hybrid DFT (HSE06) run on YPt2Cu [P4/mmm], Fe substituting for Pt, 1 in 16 (remark: doubtful: the cell isn't fully relaxed) finished: substitution energy = 2.5 eV
DFT-PBEsol run on MgHg4STe4 [Imm2], (100) surface, 9.1 Å film finished: ionization energy = 5.0 eV
DFT (r2SCAN) run on Ti12AlCd3P2 [P-6] finished: density of states within about 0.4 eV of the Fermi level = 1.119 states/eV per atom, energy of mixing from Ti6Cd2P and Ti6Al2P in the P-62m structure = 6.675 meV/atom
optB88-vdW run on BaZn5 [Cmcm], Ga substituting for Zn (site 2 of 3), 1 in 20 finished: density of states within about 0.4 eV of the Fermi level = 0.361 states/eV per atom
SevenNet-l3i5 (machine-learned potential) run on K2AsOF5 [I4mm, no. 107] finished: elastic constant C44 = 8.74 GPa, highest zone-centre vibration of the computed cell = 843.5 cm⁻¹, Poisson's ratio (Hill average) = 0.279, longitudinal speed of sound in a polycrystal = 3.021 km/s, transverse speed of sound in a polycrystal = 1.673 km/s, elastic Debye temperature = 216.4 K
PET-MAD-S 1.6 (machine-learned potential) run on Ba2NF [R-3m], (10-10) surface, 3.4 Å film finished: surface energy = 0.6 J/m²
DFT (r2SCAN) run on LaNiO6I [P312, no. 149], (11-20) slab, 10.4 Å film finished: magnetic moment = 0.1 μB per atom
MEAM (force field) run on intermetallic CoNiAl12 [P-1, no. 2] finished: shear modulus (Hill average) = 36.87 GPa, Young's modulus (Hill average) = 97.07 GPa, highest zone-centre vibration of the computed cell = 387.3 cm⁻¹, energy of mixing from NiAl6 and CoAl6 in the C2/m structure = 0.527 meV/atom, Poisson's ratio (Hill average) = 0.317, longitudinal speed of sound in a polycrystal = 6.340 km/s